DFT results

rock-salt aluminium nitride, uniaxial strain ∥ [111]: -1%
functional: DFT-PBEsol
energy relative to the unstrained cell: 1.929 meV/atom
uniaxial stress, positive in tension: -6.710 GPa

c-boron nitride, -0.8% equibiaxial strain in (001)
functional: DFT-PBE
energy relative to the unstrained cell: 2.177 meV/atom
mean in-plane stress, positive in tension: -7.211 GPa

La₄Ti₃O₁₂ [R-3, #148], -0.75% equibiaxial strain in (0001)
functional: CHGNet 0.3.0+D3(BJ) (machine-learned potential)
energy relative to the unstrained cell: 1.199 meV/atom
mean in-plane stress, positive in tension: -2.084 GPa

Ta₂Nb₂C₃Si [R3m, #160], uniaxial strain ∥ [0001]: -1.5%
functional: MACE-MPA-0 (machine-learned potential)
energy relative to the unstrained cell: 1.821 meV/atom
uniaxial stress, positive in tension: -2.982 GPa

In4AlP5 [Imm2], -2.4% biaxial strain in the (100) plane, other dimensions held
functional: PET-OMat-S (machine-learned potential)
energy relative to the unstrained cell: 14.51 meV/atom
mean in-plane stress, positive in tension: -4.042 GPa

ordered Ta₀.₅Nb₀.₅O₂ [P2₁/c, #14], uniaxial strain ∥ [100]: +1.5%
functional: SevenNet-0 (machine-learned potential)
energy relative to the unstrained cell: 1.071 meV/atom
uniaxial stress, positive in tension: 1.860 GPa

Fe3CoNi2 [C2/m], +2% biaxial strain in the (001) plane
functional: SevenNet-0 (machine-learned potential)
energy relative to the unstrained cell: 4.670 meV/atom
mean in-plane stress, positive in tension: 3.215 GPa

molybdenum(IV) selenide (MoSe₂), nanosheet, in-plane εxx = εyy = +3%
functional: MS2
energy relative to the unstrained cell: 23.47 meV/atom
mean in-plane stress, positive in tension: 3.839 N/m

magnesium orthogermanate (Mg₂GeO₄) [P-3m1, #164], -1% equibiaxial strain in (0001)
functional: rigid-ion Morse (force field)
energy relative to the unstrained cell: 1.467 meV/atom
mean in-plane stress, positive in tension: -2.126 GPa

marcasite-type RuAs2 [Pnnm], +3% biaxial strain in the (001) plane
functional: DFT-PBE
energy relative to the unstrained cell: 34.34 meV/atom
mean in-plane stress, positive in tension: 10.12 GPa

ordered Sn₀.₅Ge₀.₅S₀.₅Se₁.₅ [P3m1, #156], -0.8% equibiaxial strain in (0001)
functional: PET-OMat-S+D3(BJ) (machine-learned potential)
energy relative to the unstrained cell: 1.346 meV/atom
mean in-plane stress, positive in tension: -1.166 GPa

KMgBi [P4/nmm, #129], +2.25% shear, axes [100] and [001]
functional: DFT-PBEsol
energy relative to the unstrained cell: 0.515 meV/atom
shear stress: 0.222 GPa

tetragonal perovskite potassium niobium oxide, uniaxial strain ∥ [100]: +1%
functional: DFT-PBEsol
energy relative to the unstrained cell: 1.195 meV/atom
uniaxial stress, positive in tension: 3.310 GPa

carbon (C), nanosheet, in-plane εxx = εyy = +4.8%
functional: TPSS
energy relative to the unstrained cell: 137.1 meV/atom
mean in-plane stress, positive in tension: 15.84 N/m

ZrSi2O6 [C2], +3.6% uniaxial strain along [010]
functional: PET-MAD-S 1.6 (machine-learned potential)
energy relative to the unstrained cell: 3.061 meV/atom
uniaxial stress, positive in tension: 1.760 GPa

ordered Sn₀.₈Ge₀.₂S₀.₆Te₀.₄ [Cm, #8], uniaxial strain ∥ [010]: +4.5%
functional: DFT-PBEsol
energy relative to the unstrained cell: 9.194 meV/atom
uniaxial stress, positive in tension: 2.573 GPa

scandium(III) oxide (Sc₂O₃) [R3m, #160], uniaxial strain ∥ [1-100]: -1%
functional: rigid-ion Morse (force field)
energy relative to the unstrained cell: 0.404 meV/atom
uniaxial stress, positive in tension: -1.035 GPa

LiBeP [P4/nmm, #129], +1.5% equibiaxial strain in (001)
functional: DFT-r2SCAN
energy relative to the unstrained cell: 3.146 meV/atom
mean in-plane stress, positive in tension: 2.656 GPa

ordered GaTe₀.₂₅Se₀.₇₅ [P3m1, #156], +0.5% equibiaxial strain in (0001)
functional: PET-OMat-S+D3(BJ) (machine-learned potential)
energy relative to the unstrained cell: 0.406 meV/atom
mean in-plane stress, positive in tension: 0.498 GPa

Sb2SeTe2, sheet, -0.5% biaxial strain in its plane
functional: DFT-PBEsol
energy relative to the unstrained cell: 0.412 meV/atom
mean in-plane stress, positive in tension: -0.438 N/m

AgYO2 [P63/mmc], -1.5% biaxial strain in the (11-20) plane, other dimensions held
functional: DFT-PBEsol
energy relative to the unstrained cell: 7.640 meV/atom
mean in-plane stress, positive in tension: -4.938 GPa

ordered ZnS₀.₇₅Se₀.₂₅ [P3m1, #156], under biaxial strain of +1.5% in the (11-20) plane, other dimensions fixed
functional: Stillinger-Weber (force field)
energy relative to the unstrained cell: 5.054 meV/atom
mean in-plane stress, positive in tension: 2.506 GPa

ordered Na₀.₅Li₀.₅IrO₂ [P2/m, #10], under biaxial strain of +2.4% in the (010) plane, other dimensions fixed
functional: DFT-PBE
energy relative to the unstrained cell: 9.495 meV/atom
mean in-plane stress, positive in tension: 5.796 GPa

Co₂Ni₃Cu₂ [Cm, #8], uniaxial strain ∥ [001]: -1.6%
functional: PET-OMat-S (machine-learned potential)
energy relative to the unstrained cell: 1.319 meV/atom
uniaxial stress, positive in tension: -2.329 GPa

ordered ScIn₀.₅Ga₀.₅O₃ [R3, #146], +1% equibiaxial strain in (0001)
functional: DFT-r2SCAN
energy relative to the unstrained cell: 2.558 meV/atom
mean in-plane stress, positive in tension: 3.712 GPa

CsCl-type LaZn [Pm-3m], -1% biaxial strain in the (111) plane
functional: PET-OMAD-S (machine-learned potential)
energy relative to the unstrained cell: 1.577 meV/atom
mean in-plane stress, positive in tension: -1.026 GPa

RuCoSi₂ [P2₁, #4], under biaxial strain of -4.5% in the (001) plane, other dimensions fixed
functional: PET-OMat-S (machine-learned potential)
energy relative to the unstrained cell: 85.34 meV/atom
mean in-plane stress, positive in tension: -28.60 GPa

ordered Zr₀.₂₅Ti₀.₇₅O₂ [P2/m, #10], -1% equibiaxial strain in (010)
functional: DFT-r2SCAN
energy relative to the unstrained cell: 2.622 meV/atom
mean in-plane stress, positive in tension: -3.871 GPa

antifluorite disodium selenide, +2% [001] uniaxial strain, lateral dimensions fixed
functional: MACE-MPA-0 (machine-learned potential)
energy relative to the unstrained cell: 1.672 meV/atom
uniaxial stress, positive in tension: 0.981 GPa

Al2CS [R3m], +2% uniaxial strain along [11-20], other dimensions held
functional: DFT-PBE
energy relative to the unstrained cell: 4.225 meV/atom
uniaxial stress, positive in tension: 4.169 GPa

rock-salt silver(I) chloride [Fm-3m, #225], +2.4% equibiaxial strain in (111)
functional: DFT-PBE
energy relative to the unstrained cell: 2.308 meV/atom
mean in-plane stress, positive in tension: 0.745 GPa

beta-GaSe [P63/mmc], +0.8% biaxial strain in the (0001) plane
functional: r2SCAN+D3(BJ)
energy relative to the unstrained cell: 1.015 meV/atom
mean in-plane stress, positive in tension: 0.984 GPa